Calculated properties

rev-vdW-DF2 predicts that AlTe (space group Fm-3m) has a formation energy of -0.26 eV per atom.
rev-vdW-DF2 predicts that Hf₃In₂Al (space group P4/mmm) (remark: doubtful: it includes the strain energy of another functional's geometry) has a formation energy of -0.23 eV per atom.
rVV10 gives In4SeS3 (space group Cm) a formation energy of -0.58 eV per atom.
DFT-HSE06 predicts that AlAsO₄ (space group Cmmm) has a formation energy of -2.08 eV per atom. As measured, AlAsO4 (P3121) has a formation enthalpy of -1431.1 kJ/mol (298.15 K).
r2SCAN+rVV10 predicts that ZrNbGeS6 (space group P3m1) has a formation energy of -1.14 eV per atom.
MS0 gives KAuCl₂ (space group P6₃/mmc) a formation energy of -1.15 eV per atom.
SCAN predicts that Mg₄LaAg (space group P4/mmm) has a formation energy of -0.15 eV per atom.
DFT-PBEsol gives Al₄PAsSb₂ (space group Pmm2) a formation energy of -0.27 eV per atom.
PET-OMat-S (machine-learned potential) predicts that NaZnBi (space group P63mc) has a formation energy of -0.18 eV per atom.
SCAN+rVV10 gives antiperovskite Lu₃AlC a formation energy of -0.56 eV per atom.
PET-OMAD-S (machine-learned potential) predicts that In₅P₄As (space group Imm2) has a formation energy of -0.20 eV per atom.
DFT-r2SCAN gives Ca₆SeS₅ (space group C2/m) a formation energy of -2.45 eV per atom.
SG4 gives SrCaB4C4 (space group I422) a formation energy of -0.27 eV per atom.
PET-OMat-S (machine-learned potential) predicts that LaIrRh (space group Imma) has a formation energy of -0.70 eV per atom.
DFT-PBEsol gives CdIn₃Ga₈ (space group P-4m2) a formation energy of 0.06 eV per atom.
DFT-r2SCAN predicts that Ta₂Ag (space group P4/nmm) has a formation energy of 0.15 eV per atom.
rev-vdW-DF2 predicts that Ti4Pt4Sn3Si (space group Amm2) (remark: doubtful: it includes the strain energy of another functional's geometry) has a formation energy of -0.76 eV per atom.
DFT-PBEsol predicts that TiCu₂Zn (space group Fm-3m) has a formation energy of -0.19 eV per atom.
DFT (LDA) gives Mo₂PtNi (space group P4/mmm) a formation energy of -0.17 eV per atom.
OFR2 gives In₂Al₂AsBi₃ (space group R3m) (remark: doubtful: it includes the strain energy of another functional's geometry) a formation energy of -0.07 eV per atom.
r2SCAN+rVV10 gives Ge₃S₂Se (space group Cmcm) a formation energy of -0.21 eV per atom.
RPA@r2SCAN gives Mg2LaNbO6 (space group R3) (remark: doubtful: it includes the strain energy of another functional's geometry) a formation energy of -3.11 eV per atom.
OFR2 gives Ca2PtSn (space group P4/mmm) a formation energy of -0.76 eV per atom.
DFT-r2SCAN predicts that Rb₂PdCdHgCl₈ (space group Cm) has a formation energy of -1.37 eV per atom.